| Crystal | Symmetry | Case | Functional | Remark | Result |
|---|---|---|---|---|---|
| elementary reaction Si2H6* → SiH3SiH2* + H* on the Si-terminated (111) surface of C54-phase TiSi2 at a preadsorbed I coverage of 5.9 nm⁻² | - | 1.36 nm² surface supercell | r2SCAN+rVV10//rev-vdW-DF2 | the same calculation in rev-vdW-DF2 missed its lab check on clean surfaces' barriers; the layer has a lower arrangement that the search missed; the surface itself rearranges; the layer rearranges into a higher form than its reference, and a lower one may exist; it binds differently on the clean surface | transition-state destabilisation relative to the clean surface, both energies referenced to the gas (positive = less stable) 0.87 eV |
| three-step thermal ALD of Mo on the Mo(111) surface with sequential MoOCl4, O2 and H2 exposures | - | doses: 10 Pa for 2 s then 100 Pa for 10 s then 100 Pa for 10 s, with 5 s purges | a mean-field microkinetic model on optB88-vdW//rev-vdW-DF2 (worse than guessing on published processes) | this model missed its lab check; a real surface may go on oxidising; saturation is unsure, as dense layers rebuild the surface; no growth of Mo, with solid MoO2 favoured; that may be false, as this functional puts deposition too far uphill | net areal density of Mo atoms added per cycle at 400 °C 0.00 atoms/nm² |
| orthorhombic Pt2W | Immm, #71 | - | TASK | not checked against measurements | Sharvin conductance per unit area through the (001) plane 0.510 ×10¹⁵ S/m²; Sharvin conductance per unit area through the (100) plane 1.19 ×10¹⁵ S/m²; Sharvin conductance per unit area through the (010) plane 0.739 ×10¹⁵ S/m²; Sharvin conductance per unit area through the (110) plane 1.05 ×10¹⁵ S/m²; Sharvin conductance per unit area through the (101) plane 1.15 ×10¹⁵ S/m²; Sharvin conductance per unit area through the (011) plane 0.700 ×10¹⁵ S/m² |
| non-crystalline In–Ga–Zn oxide with [In]:[Ga]:[Zn] = 2:3:1 | - | O atom (bonded to 2 In and 2 Ga; 3.12 Å from the defect) at an O vacancy holding one H (charge +1; as H on metal; the missing O was bonded to 2 Ga and 1 Zn; nearest metals Ga at 1.7 Å, Ga at 1.7 Å, Zn at 2.6 Å, Ga at 3.5 Å and Zn at 3.5 Å) | LAK on r2SCAN geometries | such values missed their lab check; a learned potential made the glass; includes a lasting rearrangement of the glass | nuclear quadrupole coupling constant C_Q of ¹⁷O 2.98 MHz |
| Mn diffusion along the Σ17 (410)[001] symmetric tilt grain boundary in fcc Cu | - | - | PBEsol | the same calculation in r2SCAN missed its lab check | migration energy of the Mn–vacancy pair on Cu sites along [001] 0.91 eV; migration energy of the Mn–vacancy pair on Cu sites along [1-40] 1.41 eV |
| C dangling-bond centre (C adatom over second-layer C, three Si neighbours) near the nitrided-SiO2 interface of polar-face 4H-SiC | - | 0.5 Å into the amorphous SiO2 from interface 1, the Si face, (0001), of 4H-SiC against nitrided SiO2, total charge 0, reaction: C-H → bare C + H in a nearby bond | RPBE | one path at one site in one model; more than one step, with one saddle converged; a lower spin state wasn't relaxed; the same calculation in HSE06 missed its lab check | energy barrier from the initial state to the transition state 5.06 eV |
| cubic HfN (hafnium nitride) | Fm-3m, #225 | interstitial Cl (Cl_i) diffusion, at the energy minimum Cl displaces one N atom and sits on its lattice site | r2SCAN + harmonic transition-state theory | not checked against measurements; the small cell strains the interstitial, raising its energy; the small cell strains the saddle, raising its energy; most of the impurity would be trapped at vacancies, so a measured diffusivity would be lower | log10 of the diffusion coefficient in m²/s at 100 °C -34.5; log10 of the diffusion coefficient in m²/s at 400 °C -22.3; log10 of the diffusion coefficient in m²/s at 800 °C -16.7; apparent activation energy of the diffusion coefficient at 400 °C 2.03 eV; base-10 logarithm of the Arrhenius prefactor for diffusion in m²/s at 400 °C -7.2 |
| Sn_Ni in the outermost plane of the ferromagnetic Ni(100) surface | - | - | BEEF-vdW on rescaled rev-vdW-DF2 geometries | the same calculation in rev-vdW-DF2 missed its lab check on pure metals | E_subst(Sn_Ni) relative to α-Sn(s) and ferromagnetic Ni(s) -1.63 eV; E_seg (vs. equivalent site 5.2 Å deep, negative when this site is preferred) -1.51 eV |
| gaseous Ti(tBu)(OMe)3 | - | name: (tert-butyl)trimethoxotitanium | G0W0@ωB97X-D3(BJ)//ωB97X-D3(BJ) | not checked against measurements | vertical ionization energy from occupied level 7 (counted from the HOMO, degenerate levels as one) 13.3 eV; vertical ionization energy from occupied level 8 (counted from the HOMO, degenerate levels as one) 14.6 eV; vertical ionization energy from occupied level 9 (counted from the HOMO, degenerate levels as one) 14.8 eV; vertical ionization energy from occupied level 10 (counted from the HOMO, degenerate levels as one) 15.0 eV; vertical ionization energy from occupied level 11 (counted from the HOMO, degenerate levels as one) 15.1 eV; vertical ionization energy from occupied level 12 (counted from the HOMO, degenerate levels as one) 15.3 eV |
| α-quartz silica | - | B replacing Si next to Na in an interstitial position (B_Si–Na_i), most favourable atomic arrangement for each defect charge | r2SCAN | the supercell may bias an open shell's anisotropy; not checked against measurements | lowest eigenvalue of the elastic dipole tensor in charge state +1, with the Fermi level at the VBM (positive for lattice expansion) -4.1 eV; elastic dipole tensor, middle principal component, q = +1, E_F at VBM, positive if the defect expands the lattice -0.7 eV; largest eigenvalue of the defect force-dipole tensor at charge +1, with the Fermi level at the valence band edge (positive when the defect expands the lattice) 9.9 eV |
| m-hafnia | - | Sc replacing Hf next to an O-site vacancy (Sc_Hf–V_O), on O bonded to 3 Hf at 2.08 Å on average, magnetization 1 μB per cell at charge 0 and 0 μB per cell at charge -1, not the lowest-energy form at charge -1 | HISS | this method missed its lab check | (0/1−) charge transition level above the VBM 5.26 eV; (0/1−) charge transition level below the CBM 1.32 eV |
| AlCl2(a) → AlCl(a) + Cl(a) on RuAl(110)-Al/Ru | - | - | rev-vdW-DF2 | this method puts whole depositions too far uphill | reaction energy at infinite separation of the adsorbed species -0.18 eV |
| tetragonal WSi2 (tungsten disilicide) | I4/mmm, #139 | exactly stoichiometric | PBEsol + transition-state theory with r2SCAN vibrations | the same calculation in r2SCAN missed its lab check on diffusion in compounds; may not be converged with the cell's size; a lower path may exist | Arrhenius activation energy of the c-axis mass-transport diffusion coefficient of Si (not the tracer coefficient) at 300 °C 3.20 eV; log10 of the mass-transport (non-tracer) diffusion coefficient of Si along the c axis in cm²/s at 100 °C -44.0; log10 of the mass-transport (non-tracer) diffusion coefficient of Si along the c axis in cm²/s at 300 °C -28.9; log10 of the mass-transport (non-tracer) diffusion coefficient of Si along the c axis in cm²/s at 400 °C -24.7 |
| bare Co(0001) | - | surface Co atom (bonded to H and 9 Co, and to P of the adsorbate; 0.1 Å above the adsorbate-free surface's top heavy atom) beside intact adsorbed PH3, coverage 1.19 per nm² | r2SCAN ΔSCF on r2SCAN+rVV10 geometries | its lab check passed, but had no case like this; at best metastable, as a reacted form is lower; about the mean of a spin-split line | Co 2p3/2 relative binding energy (substrate line set to zero) 0.01 eV; initial-state Co 2p3/2 chemical shift referenced to the substrate signal -0.24 eV; final-state contribution to the Co 2p3/2 core-level shift relative to the substrate peak 0.25 eV |
| Nb2N | P-31m | O trapped at a vacancy of Nb, O next to 5 Nb and 2 N | r2SCAN | - | lowest of the three local vibrational mode energies of O (host atoms fixed) 48 meV; O LVM energy (middle of 3 modes, fixed host) 58 meV; ħω_max of the three O modes (fixed host) 66 meV |
| 4H-silicon carbide | P63mc, #186 | As replacing Si next to vanadium replacing Si, 4H polytype, charge +1, spin 1/2, on the hexagonal site of Si and the quasi-cubic site of Si, about Cs symmetry, nucleus: Si with 4 C at 1.87 to 1.90 Å, 3.04 Å from the atom with the most spin | HSE06 | the isotropic part lacks core polarization | ²⁹Si isotropic hyperfine coupling constant -39.3 MHz; ²⁹Si dipolar hyperfine coupling T (A∥ = a_iso + 2T) -2.53 MHz |